With HISS, we obtain for zinc on the indium site with added hydrogen near the interface of a-HfO2 on a-In2O3 (3.1 Å into the amorphous In2O3 from interface 1) (remark: one site in one model; includes a wider rearrangement of the stack; its depth differs with its charge; not checked against measurements) a dissociation energy for release of a free H atom, defect charge q = 0 in both initial and final states of 5.85 eV. Calculations on Si2H6* → SiH3SiH2* + H* on Si-terminated Mo3Si(110) with 8.9 Si/nm² preadsorbed (1.35 nm² cell) with harmonic transition-state theory on RPBE//rev-vdW-DF2 (remark: the reactant is unbound in this method, so this means little) yield a log₁₀ of the forward rate constant k_f (s⁻¹) at 200 °C of 7.1, a log₁₀ of the forward rate constant k_f (s⁻¹) at 300 °C of 7.9 and a log₁₀ of the forward rate constant k_f (s⁻¹) at 400 °C of 8.4. With r2SCAN-D4//rev-vdW-DF2, we obtain for solid Mg(C8H20N2)(hfac)2 (C8H20N2 has SMILES CCN(CC)CCN(C)C) (molecular crystal, space group P21/c, 4 formula units per primitive cell, an ordered model of a disordered crystal) (remark: the same calculation in rev-vdW-DF2 missed its lab check on differences between like compounds; melting and decomposition are ignored; this method overstates metal-organics' vapor pressures, on average over tenfold) a log10 VP (Pa, 25 °C) of -0.5, a log10 VP (Pa, 50 °C) of 1.0, a log10 VP (Pa, 100 °C) of 3.3, a log10 VP (Pa, 150 °C) of 5.1 and a sublimation point at 1 Torr of 346 K. Calculations on a C-for-N substitution adjacent to an O-for-N substitution (CN–ON) in AlN (aluminum nitride) (charge -1, spin 1/2, about Cs symmetry, nucleus: C with 4 Al at 1.89 to 1.90 Å, part of the defect, 3.57 Å from the atom with the most spin) with DD-PBE0 on HSE06 geometries (remark: this charge is never the stable one; rough, as it's sensitive to the k-mesh) yield an A_iso(¹³C) of 5.70 MHz and an axial component b of the carbon-13 hyperfine tensor (A∥ = a + 2b) of 0.55 MHz.